Simulation summary

According to LDA, cubic molybdenum ditelluride (Pa-3) (remark: doubtful: it includes the strain energy of another functional's geometry) has a relative total energy (P21/m phase taken as zero) of 404.8 meV per atom.

At the r2SCAN+rVV10 level, MoO3 (Cmcm) (remark: doubtful: it includes the strain energy of another functional's geometry) shows a relative total energy (P21/m phase taken as zero) of 22.25 meV per atom.

According to PBE, cubic MoAg intermetallic (Pm-3m) (remark: doubtful: it includes the strain energy of another functional's geometry) has a relative total energy (P21/m phase taken as zero) of 560.8 meV per atom.

At the r²SCAN level, monoclinic Zr2N2O (P21/m) (initially P-1) shows a relative total energy (P21/m phase taken as zero) of 0.00 meV per atom.